First-principles data

NaFeAs (space group P4/nmm) by PBE => magnetization M 0.00 μB/atom
Au4InAg (space group R3), +2% biaxial strain in the (0001) plane, other dimensions held by PBEsol => average distance from each atom to its closest neighbor 2.939 Å, shortest In nearest-neighbour distance 2.946 Å, longest In–X distance (X = first-shell neighbor) 2.970 Å
rhombohedral TaBiBa$_2$O$_6$, ε$_{biax}$ = +0.8% in the (10-10) plane by PBEsol (remark: doubtful: the cells may differ in a second way, such as a distortion that only some of them made, so their differences needn't come from the stated change) => E$_{strain}$ -0.324 meV per atom, average in-plane stress (tensile positive) 0.664 GPa
Mo$_3$Sn$_3$C$_4$Ge$_2$ (space group P3m1) by r2SCAN+rVV10 => volume per atom 16.5 Å³ per atom
Ge$_3$Se$_2$O$_4$ (space group C2) by PBE => formation enthalpy -1.03 eV/atom
CaF2-type NiSi$_2$, uniaxial [001] strain of -2% by PET-OMAD-S (machine-learned potential) => wavenumber of the lowest-lying optical phonon at the Brillouin zone centre (negative if imaginary) 308.5 cm⁻¹
orthorhombic SiSe$_2$, ε$_{biax}$ = +1.5% in the (001) plane by LDA (remark: doubtful: it relaxed to a cell whose proportions differ from the given one's by over 8%) => wavenumber of the lowest-lying optical phonon at the Brillouin zone centre (negative if imaginary) 43.97 cm⁻¹
Ga$_2$Ni$_3$Ti$_3$B (space group Amm2), ε$_{biax}$ = +2% in the (001) plane by LDA => mean density of states in a window of roughly ±0.2 eV centred on E$_F$ 0.799 states/eV per atom